formula; symmetry; case; functional; remark; result
near-interface O interstitial in Al2O3/Ge(001); -; 0.6 Å into the Ge from interface 2, the lower (001) face of Ge against Al2O3, bonded to 2 Ge at charge 0, bonded to 1 Al + 2 Ge at charge -2, Fermi level at the VBM of Ge, against O2 molecules; HISS; "one site in one model; not converged with the cell's size; not checked against measurements"; formation energy (q = 0) -2.44 eV
Pd_Zr substitutional defect in amorphous Ru50Zr50; -; averaged over sites; r2SCAN meta-GGA; "not checked against measurements; a learned potential made the glass; only 1 site gave a value; sites were chosen for an easy hop of the host's atom"; E_bind to an adjacent Zr vacancy (> 0 for attraction) 0.00 eV
amorphous In-Ga-O with In:Ga = 1:2; -; O atom (bonded to 2 In and 1 Ga at 1.80 to 2.25 Å), quenched sample no. 6, free of defects; r2SCAN with semicore states; "such values missed their lab check; a learned potential made the glass"; ¹⁷O NMR quadrupolar coupling parameter C_Q 4.50 MHz
bare MgO(100); -; ordered monolayer of the alcohol C12H26O (R-OH → RO* + H*, R = dodecyl, H* on a surface anion), 4.55 molecules per nm², 2 per cell; BEEF-vdW on rev-vdW-DF2 geometries; "this kind of calculation missed its lab check; such changes were mostly too negative; protons moved, so the layer isn't quite the equation's product"; ΔWF upon coating (vacuum-level offset, band bending not included) 0.10 eV
gaseous Cu(acac)(NCMe)⁻; -; doublet, rearranged, anion of: (acetonitrile)(acetylacetonato)copper; ωB97X-D3(BJ); -; "charge on the Cu atom from Hirshfeld population analysis (HPA) 0.28 e; integrated spin density on the Cu atom (Hirshfeld partitioning) 0.11"
otherwise clean Ge(001)-2×1 at ε∥ = −1.5%; -; "reaction SiH2Cl* → SiHCl* + H* (decomposition of an adsorbed fragment; the group's H moves to a surface Ge atom that is three or more bonds from its site, and its Si atom bonds to a surface Ge atom that is two bonds from its site) at the two atoms of one dimer (Ge-SiH2Cl and Ge-Cl), periodic surface cell, 2.48 nm²"; r2SCAN+rVV10; "not checked against measurements; a state with two lone dangling bonds may have a lower, spin-polarized form; other bonds change too; the reference surface relaxed to a lower form; the surface rearranged as it relaxed"; energy of the products relative to the reactants 0.31 eV
tetragonal (P42/nmc) phase of HfO2 with cation-site La on 3.12% of cation sites and anion-site H on 1.56% of anion sites; -; fully relaxed, single Hf31LaO63H SQS; r2SCAN meta-GGA; not checked against measurements; "short lattice constant of the pseudocubic cell 5.083 Å; middle pseudocubic lattice parameter 5.089 Å; longest edge of the pseudocubic cell 5.224 Å"
aluminum fluoride (AlF3); -; primary knock-on fluorine atom, α-AlF3, 2 Al neighbours, 176-atom supercell at 0 K, PKA direction ≈3° from [0001], 54° from the closest bond direction, impact parameter 0.8 Å with the F atom 4.1 Å ahead, single trajectory at E_PKA = 15.7 eV; RPBE on r2SCAN geometries; not checked against measurements; max. PE over trajectory frames (perfect lattice taken as zero) 11.60 eV
polar Pca2₁ phase of ZrO2 with 6.25 cat.% Ce; -; epitaxially strained to the (111) plane of the polar phase at +1% biaxial strain, in its own lowest-energy orientation, single Zr30Ce2O64 SQS; r2SCAN+rVV10; -; "effective coordination number of cerium 6.7; mean bond length at Ce sites 2.271 Å; effective coordination number of zirconium 6.7; mean bond length at Zr sites 2.154 Å; effective coordination number of oxygen 3.4; mean bond length at O sites 2.159 Å"
tetragonal strontium titanate; -; Co-for-Ti substitution, total magnetic moment 4 μB for q = -1 and 3 μB for q = -2; HSE06 hybrid DFT; "depends on the cell's size; may include a distortion of the host itself"; "configuration-coordinate difference ΔQ between the q = -1 and q = -2 equilibrium geometries 1.74 amu^½ Å; largest atomic displacement between the -1 and -2 charge states 0.16 Å"
the aqueous equilibrium [Pb(H2O)6]²⁺ + HPO4²⁻ ⇌ [Pb(HPO4)(H2O)5] + H2O; -; ligand, in any protonation state: phosphate; r2SCAN-D4/SMD//B3LYP-D4 with 12 explicit outer waters; "the same calculation in ωB97M-V/SMD missed its lab check; the method's mean absolute error on like measurements is 2.9 log units"; binding constant expressed as log10 K at 25 °C 6.7
interstitial H in amorphous In-Hf oxide (In:Hf = 5:1); -; mean over sites; HISS + transition-state theory with r2SCAN prefactors; "a learned potential made the glass; not checked against measurements"; "log10 of the proton hop rate (s⁻¹) to another O, lowest-barrier hop, charge state +1, 100 °C 3.9; log10 of the proton hop rate (s⁻¹) to another O, lowest-barrier hop, charge state +1, 250 °C 6.5; log10 of the proton hop rate (s⁻¹) to another O, lowest-barrier hop, charge state +1, 400 °C 7.9"
HfZrO4; P21; Cd on Hf's site, an ordered alloy; HSE06 hybrid DFT; a further charge may be stable; "most positive stable charge 0.00 e; lowest stable defect charge state -2 e"
bare Ir(111); -; band of the symmetric Si-C stretch of CH3 bonded to Si (one mode per cell) at the reacting site after the step SiMe3* → SiMe2* + Me* (earlier: SiMe3(NMe2) dissociates at its bond to NMe2), 1.0 nm² cell; r2SCAN+rVV10; "such values missed their lab check in r2SCAN+rVV10; the product may have lower forms"; "ω_harm 669 cm⁻¹; harmonic vibrational frequency upon H-to-D isotopic substitution 605 cm⁻¹"
monoclinic ZrO2; P21/c; Cl on O's site next to a vacancy of O, charge -1, on the O site with 3 Zr at 2.05 to 2.16 Å, atom: O with 4 Zr at 2.16 to 2.30 Å, 3.0 Å from the defect; PBEsol ΔSCF on r2SCAN geometries; such values missed their lab check; "O 1s core-level shift relative to the same site in the perfect crystal -0.38 eV; O 1s core-level shift with respect to the site-averaged pristine bulk value -0.16 eV"
tetragonal MgZnSe2; No. 115; Fe-for-Mg substitution, chemically ordered alloy; DD-RSH-CAM; this method missed its lab check on levels; "ZPL energy for electron capture by the +1 charge state 2.80 eV; E_rel (e⁻ capture at q = +1) 0.35 eV; average phonon energy for electron capture in charge state +1 28 meV; lower bound on the HR factor for electron capture at charge +1 12.6; classical electron capture barrier for charge state +1 4.27 eV; peak photon energy emitted if electron capture by the +1 charge state is radiative 2.45 eV"
theta-alumina; -; defect pair of H in an interstitial position and H in an interstitial position, charge -1, spin 1/2, about C1 symmetry, nucleus: H with 2 Al at 1.62 to 1.63 Å, part of the defect, 2.18 Å from the atom with the most spin; HSE06 hybrid DFT; this charge is never the stable one; "A_iso(¹H) 0.04 MHz; axial component b of the ¹H hyperfine tensor (with A∥ = a + 2b) 4.00 MHz; Voronoi atomic spin population ρ -0.001 electrons"
amorphous mixed oxide of indium, gallium and zinc in the atomic proportions 1:1:2; -; "O atom (bonded to 4 Zn; 3.70 Å from the defect) at an O vacancy with one H 3.7 Å away (charge -1; as H on metal; the missing O was bonded to 2 Ga and 1 Zn; the metals nearest to the vacant site are Zn at 1.4 Å, In at 1.9 Å, Zn at 2.3 Å, Ga at 3.0 Å and Zn at 3.3 Å)"; r2SCAN meta-GGA; "such values missed their lab check; a learned potential made the glass; metals trap two of the electrons, and in HSE06 such forms are almost never as stable as charge +1"; "¹⁷O NMR quadrupolar coupling parameter C_Q 1.15 MHz; electric field gradient asymmetry parameter 0.63"
amorphous In-Zn-O with In:Zn = 5:1; -; "O atom (bonded to 3 In; 2.73 Å from the defect) at two interstitial H from a split H2 (charge 0; as one H on metal and a hydroxyl; the metals nearest to either H are In at 1.8 Å, Zn at 2.3 Å, In at 2.6 Å, In at 2.8 Å and In at 3.2 Å)"; r2SCAN meta-GGA; "not checked against measurements; a learned potential made the glass; with the core hole its sign may differ"; "initial-state oxygen 1s core-electron binding energy minus its mean value in the film without defects -0.33 eV; ΔEB(O 1s, initial state) with respect to the same site in the defect-free cell -0.04 eV"
added La atom in a-CaMgSi2O6; -; charge state q = +3, lowest-energy site per supercell, averaged over supercells; r2SCAN meta-GGA; "this method missed its lab check; a learned potential made the glass"; shortest La–X distance (X = any atom) 2.28 Å
rutile tin dioxide; -; defect pair of a Sb-for-Sn substitution and an In-for-Sn substitution, energetically preferred configuration in each charge state; DD-r2SCAN; not checked against measurements; "lowest eigenvalue of the elastic dipole tensor in charge state 0 (positive for lattice expansion) 1.4 eV; middle principal value of the elastic dipole tensor Pij at q = 0 (positive = expands the crystal) 1.6 eV; largest principal value of the elastic dipole tensor in charge state 0 (positive for lattice expansion) 2.3 eV"
H2 adsorbed on Co/Si-terminated CoSi(100) precovered with 8.5 Cl per nm²; -; 1.17 nm² cell; rev-vdW-DF2; the surface itself rearranges; "adsorbate net charge from Bader charge analysis 0.02 e; work function change upon adsorption, ΔΦ 0.02 eV; highest unscaled harmonic adsorbate frequency ω_max 2965 cm⁻¹"
Ga-doped antipolar orthorhombic Pbca Hf0.5Zr0.5O2 with 12.5% Ga on the cation sites and 3.12% charge-compensating O vacancies on the O sites; -; epitaxially strained to the (111) plane of the polar phase at +2% biaxial strain, in its own lowest-energy orientation, single Hf14Zr14Ga4O62 SQS; r2SCAN meta-GGA; "not checked against measurements; the polar phase is strongly distorted"; ΔE vs. polar Pca21 film 48.7 meV per formula unit
c-ZnS:I (F-43m) with I_S on 6.25% of S sites, 1.6×10²¹ cm⁻³; -; non-SOC calculation, ordered array of neutral impurities, host at its undoped r2SCAN lattice constants; r2SCAN meta-GGA; not checked against measurements; Ω_cell × rms electron–dopant matrix element Mkk′ for k and k′ 1.17 Å⁻¹ apart at 1.21 eV from the band edge 41 eV Å³
Ni2Al3; P-3m1; Y on Al's site, the lowest of the inequivalent sites; RPBE on r2SCAN geometries; not checked against measurements; dissolution energy of Y with elemental bulk Y and Al as reference states 1.58 eV
amorphous In-Ga-Zn oxide (In:Ga:Zn = 1:3:2); -; "Zn atom (bonded to 4 O and 1 H; to 4 O without the defect; 1.72 Å from the defect) at interstitial H (charge -1; as H on metal; nearest metals Zn at 1.7 Å, Zn at 1.7 Å, Ga at 2.6 Å, Ga at 3.0 Å and Zn at 3.6 Å)"; HSE06 on r2SCAN geometries; "such values missed their lab check; a learned potential made the glass; usually not the lowest form at this charge"; ⁶⁷Zn NQCC (C_Q) 30.5 MHz
Si-rich a-SiN:H with 13 at.% H (Si52N56H16 model); -; one N2 molecule, at one cell's bottleneck, in a ring of 6 Si and 3 N atoms, centred 1.44 Å from the nearest atom of the undisturbed glass, closest contact N to N 2.18 Å, at the transition state; r2SCAN+rVV10; "the glass is a bond-switching model; for the intact gas, which may also react with the glass; the gas is partly an ion, which semilocal DFT favours"; "net molecular charge (Bader) -0.34 e; bond distance within the molecule 1.140 Å; largest shift in position of a host atom 1.87 Å; strain energy of the glass network 1.77 eV"
reaction Zr(cyclo[CCHCHCHCH])CpCl2* → ZrCpCl2* + cyclo[CCHCHCHCH]* on Al-terminated D023-ZrAl3(110); -; -; harmonic transition-state theory on RPBE//rev-vdW-DF2; -; "200 °C forward rate constant, log10(k/s⁻¹) 9.9; 300 °C forward rate constant, log10(k/s⁻¹) 10.4; 400 °C forward rate constant, log10(k/s⁻¹) 10.7; log10 kb (s⁻¹ per site, unit coverages) at 300 °C 6.6"
amorphous In-Ga-Zn oxide (In:Ga:Zn = 2:3:1); -; "14 O atoms (those within 4 Å of the defect) at an O vacancy holding two H (charge 0; as two H on metals; the missing O was bonded to 2 In and 1 Ga; nearest metals Ga at 1.8 Å, In at 2.1 Å, In at 2.5 Å, Ga at 3.0 Å and Zn at 3.0 Å)"; r2SCAN meta-GGA; "not checked against measurements; a learned potential made the glass"; average defect-induced change in the initial-state O 1s binding energy of the same atoms 0.15 eV
single Rh adatom at a B-type step on Rh(111) with 50% In in the edge row, at every other site; -; -; transition-state theory on PBEsol; "the same calculation in r2SCAN+rVV10 missed its lab check on barriers; the adatom is metastable, as it's lower once it enters or rearranges the surface; the added element's arrangement is assumed; the prefactor is assumed, and may be tenfold off"; "frequency per pathway of exchange descent at the step edge at 25 °C 1.4e+08 s⁻¹; frequency per pathway of exchange descent at the step edge at 100 °C 9.7e+08 s⁻¹; frequency per pathway of exchange descent at the step edge at 250 °C 8.8e+09 s⁻¹; frequency per pathway of exchange descent at the step edge at 400 °C 3e+10 s⁻¹"
single P atom adsorbed on Zn(0001); -; -; transition-state theory on r2SCAN+rVV10; "this method missed its lab check on barriers; the prefactor is assumed, and may be tenfold off"; "hop frequency per pathway in the easiest direction at 25 °C 8.7e+07 s⁻¹; hop frequency per pathway in the easiest direction at 100 °C 1e+09 s⁻¹; hop frequency per pathway in the easiest direction at 250 °C 1.9e+10 s⁻¹; hop frequency per pathway in the easiest direction at 400 °C 1e+11 s⁻¹"
amorphous Ga-Zn-O with Ga:Zn = 1:2; -; "Zn atom (bonded to 4 O; 2.33 Å from the defect) at an O vacancy (charge +2; the missing O was bonded to 1 Ga and 3 Zn; nearest metals Zn at 2.3 Å, Zn at 2.4 Å, Zn at 2.7 Å, Ga at 3.0 Å and Ga at 3.5 Å)"; r2SCAN meta-GGA; "such values missed their lab check; a learned potential made the glass"; "⁶⁷Zn NQCC (C_Q) -25.1 MHz; electric field gradient asymmetry parameter 0.20"